At the r2SCAN level, Sn4S2SeTe (Pmmm) (on the lattice of Pb4S2SeTe) (remark: doubtful) shows a DOS within ~0.2 eV of E$_{F}$ of 0.021 states/eV per atom.

According to PBEsol, a 2D sheet of SnSTe has a DOS within ~0.2 eV of E$_{F}$ of 0.188 states/eV per atom.

At the PW91 level, SnCd$_{2}$Se$_{2}$Te (P3m1, trigonal) (3 GPa) shows a DOS within ~0.2 eV of E$_{F}$ of 0.147 states/eV per atom.

According to PBE, TaMo (Cmmm, orthorhombic) (+2.25% biaxial (100) strain at constant perpendicular cell length) has a DOS within ~0.2 eV of E$_{F}$ of 0.783 states/eV per atom, an average Fermi velocity of 6.121 10⁵ m/s, an elastic strain energy of 26.25 meV/atom and a ⟨σ$_{∥}$⟩ (tension positive) of 10.38 GPa.

According to PBEsol, MnCoSn (P6$_{3}$/mmc, hexagonal) has a DOS within ~0.2 eV of E$_{F}$ of 0.770 states/eV per atom, a DOS spin polarization near E$_{F}$ of -18.27 % and a largest on-site spin moment of 2.829 μ_B.

At the rSCAN level, Fe3Co (Pmm2) shows a DOS within ~0.2 eV of E$_{F}$ of 1.347 states/eV per atom and an average Fermi velocity of 2.791 10⁵ m/s.

At the LDA level, Pb$_{3}$SiC$_{2}$ (P3m1, trigonal) shows a DOS within ~0.2 eV of E$_{F}$ of 0.303 states/eV per atom.

According to PBE, VNbO4 (Cmmm) has a DOS within ~0.2 eV of E$_{F}$ of 0.531 states/eV per atom, a DOS spin polarization near E$_{F}$ of 83.32 % and a largest on-site spin moment of 1.280 μ_B.

At the r2SCAN level, Ni3In2Bi2 (C2/m) shows a DOS within ~0.2 eV of E$_{F}$ of 0.494 states/eV per atom.

According to PBEsol, CaCu5-type LaCu$_{5}$ has a DOS within ~0.2 eV of E$_{F}$ of 0.676 states/eV per atom.

At the PBEsol level, Sc$_{3}$In$_{2}$Ga$_{3}$ (P$\bar{6}$m2, hexagonal) shows a DOS within ~0.2 eV of E$_{F}$ of 0.822 states/eV per atom.

According to LDA, InGaNAs (R3m, rhombohedral) has a DOS within ~0.2 eV of E$_{F}$ of 0.318 states/eV per atom, a shear modulus (VRH average) of 22.57 GPa, a Young's modulus (Voigt–Reuss–Hill average) of 61.70 GPa, a C$_{11}$ of 93.91 GPa, a C$_{12}$ of 49.30 GPa and a C$_{13}$ of 71.75 GPa.